formula  space group  system  method  remark  result  lab value
AlMgCa  Imma, #74  -  DFT-HSE06  -  mean density of states in a window of roughly ±0.2 eV centred on E_F 0.474 states/eV per atom  -
manganese aluminum  P4/mmm, #123  -  DFT-PBEsol  -  mean density of states in a window of roughly ±0.2 eV centred on E_F 0.987 states/eV per atom; ⟨v_F⟩ 2.715 10⁵ m/s; spin polarization around the Fermi energy -82.05 %; maximum site-projected spin moment 1.836 μ_B  MnAl (τ, P4/mmm): ordered moment = 1.94 μB (for Mn)
Ga2InBSb4  Pm, #6  ε_biax = +3% in the (001) plane  WC  doubtful: the average over energy may be far from the value at the Fermi level itself, and can even change the other way  mean density of states in a window of roughly ±0.2 eV centred on E_F 0.068 states/eV per atom  -
AlGaCa2  R3m, #160  -  HSE06+D3(BJ)  -  mean density of states in a window of roughly ±0.2 eV centred on E_F 0.368 states/eV per atom; ⟨v_F⟩ 4.565 10⁵ m/s; Hill-averaged shear modulus G_H 22.05 GPa; Hill Young's modulus E_H 53.39 GPa; stiffness matrix element C11 100.9 GPa; stiffness matrix element C12 18.68 GPa  -
NbHfGe2  Imm2, #44  in the unit cell of HfMoGe2  r²SCAN+SOC  -  mean density of states in a window of roughly ±0.2 eV centred on E_F 0.854 states/eV per atom; ⟨v_F⟩ 2.248 10⁵ m/s  -
In2SnPb  I-4m2  -2% uniaxial strain along [010]  DFT-r2SCAN  -  mean density of states in a window of roughly ±0.2 eV centred on E_F 0.512 states/eV per atom; strain-induced change in total energy 0.787 meV/atom; applied uniaxial stress (σ > 0 for tension) -0.504 GPa  -
Rh2Re  Cmcm, #63  under an applied pressure of 2.5 GPa  DFT-PBEsol  -  mean density of states in a window of roughly ±0.2 eV centred on E_F 0.623 states/eV per atom  -
ZnCu4Er  F-43m, #216  in the unit cell of ScCu4Zn  DFT-r2SCAN  -  mean density of states in a window of roughly ±0.2 eV centred on E_F 0.530 states/eV per atom; spin polarization around the Fermi energy -17.53 %; maximum site-projected spin moment 2.838 μ_B  -
TiRhCuAl  F-43m  -  DFT-r2SCAN  -  mean density of states in a window of roughly ±0.2 eV centred on E_F 0.752 states/eV per atom; ⟨v_F⟩ 3.076 10⁵ m/s  -
TaIrRhIn  I-4m2  -  rSCAN  -  mean density of states in a window of roughly ±0.2 eV centred on E_F 0.375 states/eV per atom; ⟨v_F⟩ 2.790 10⁵ m/s  -
MgLa2Y  P4mm  -  r²SCAN+SOC  -  mean density of states in a window of roughly ±0.2 eV centred on E_F 1.173 states/eV per atom  -
Sn2Ni2ScLa  P-3m1, #164  -  WC  -  mean density of states in a window of roughly ±0.2 eV centred on E_F 0.515 states/eV per atom  -
ZnAu2AgBa  I-4m2, #119  -  DFT (LDA)  -  mean density of states in a window of roughly ±0.2 eV centred on E_F 0.408 states/eV per atom  -
PdHfGeSi  Pmn2_1, #31  in the unit cell of TiPdGeSi  vdW-DF-cx  -  mean density of states in a window of roughly ±0.2 eV centred on E_F 0.368 states/eV per atom  -
Hf2CO  P4/nmm, #129  -  GAM  -  mean density of states in a window of roughly ±0.2 eV centred on E_F 0.371 states/eV per atom; Hill-averaged shear modulus G_H 103.8 GPa; Hill Young's modulus E_H 263.7 GPa; stiffness matrix element C11 366.6 GPa; stiffness matrix element C12 164.0 GPa; stiffness matrix element C13 78.96 GPa  -
VTa3N2  P3m1, #156  -  AM05  -  mean density of states in a window of roughly ±0.2 eV centred on E_F 0.448 states/eV per atom  -
SnGe2  P-3m1, #164  ε_biax = -0.5% in the (0001) plane  BEEF-vdW  -  mean density of states in a window of roughly ±0.2 eV centred on E_F 0.072 states/eV per atom; strain-induced change in total energy 0.581 meV/atom; average of the two in-plane principal stresses (tension taken as positive) -0.540 GPa  -
CrB-type calcium monosilicide  -  -1% strain applied along the [100] axis  DFT-r2SCAN  -  mean density of states in a window of roughly ±0.2 eV centred on E_F 0.386 states/eV per atom; ⟨v_F⟩ 3.894 10⁵ m/s; polarization-averaged intraband plasma energy 2.799 eV; ⟨ρλ⟩ (orientational average) 30.20 10⁻¹⁶ Ω m²; strain-induced change in total energy 0.677 meV/atom; applied uniaxial stress (σ > 0 for tension) -0.908 GPa  -
SrNiPtZn2  Cmcm  -  AM05  doubtful  mean density of states in a window of roughly ±0.2 eV centred on E_F 0.355 states/eV per atom  -
B2 AgY  -  -  DFT-PBEsol  -  mean density of states in a window of roughly ±0.2 eV centred on E_F 0.653 states/eV per atom; ⟨v_F⟩ 5.467 10⁵ m/s; polarization-averaged intraband plasma energy 4.946 eV; ⟨ρλ⟩ (orientational average) 12.39 10⁻¹⁶ Ω m²  -
Nb2V3Al  R-3m  -  DFT-r2SCAN  -  mean density of states in a window of roughly ±0.2 eV centred on E_F 0.998 states/eV per atom; polarization-averaged intraband plasma energy 3.929 eV; intraband plasma energy for polarisation parallel to the basal plane 3.895 eV; intraband plasma frequency ω_p (E ∥ c) 3.996 eV; ⟨ρλ⟩ (orientational average) 10.58 10⁻¹⁶ Ω m²; in-plane ρλ product 10.45 10⁻¹⁶ Ω m²  -
W3Mo  Immm  -  MS0  -  mean density of states in a window of roughly ±0.2 eV centred on E_F 0.466 states/eV per atom; ⟨v_F⟩ 7.609 10⁵ m/s  -
Ca2AgSn  Fm-3m  -  DFT (LDA)  -  mean density of states in a window of roughly ±0.2 eV centred on E_F 0.424 states/eV per atom; ⟨v_F⟩ 5.868 10⁵ m/s  -
MnPdLaGe2  I-4m2, #119  ε_biax = +2% in the (110) plane  r²SCAN+rVV10  -  mean density of states in a window of roughly ±0.2 eV centred on E_F 0.311 states/eV per atom; spin polarization around the Fermi energy 11.40 %; maximum site-projected spin moment 4.011 μ_B; strain-induced change in total energy 8.098 meV/atom; average of the two in-plane principal stresses (tension taken as positive) 3.310 GPa  -